Computed values

DFT-LDA run on trigonal CaAl2C2 (P-3m1, trigonal) finished: θD from the mean sound velocity = 867.8 K
r2SCAN meta-GGA run on monoclinic LaY3Se8 (Cm, monoclinic) finished: θD from the mean sound velocity = 233.1 K
PET-MAD-S 1.6 (machine-learned potential) run on monoclinic Ba3RaPd2O6 (C2, monoclinic) finished: θD from the mean sound velocity = 312.9 K
HSE06 hybrid DFT run on tetragonal ordered Zn0.2Hg0.8S0.8Te0.2 (I-4, tetragonal) finished: θD from the mean sound velocity = 185.7 K
HISS run on orthorhombic LaPd4Zn (Cmmm, orthorhombic) finished: θD from the mean sound velocity = 264.5 K
PET-OMAD-S (machine-learned potential) run on Al5P2As2Sb (Imm2) finished: θD from the mean sound velocity = 376.8 K
HSE06 hybrid DFT run on orthorhombic Mo3B4 (Immm, orthorhombic) finished: θD from the mean sound velocity = 777.5 K
DFT (PBEsol) run on tetragonal ordered Sn0.5Si0.25Ge0.25O2 (I-4m2, tetragonal) finished: θD from the mean sound velocity = 555.8 K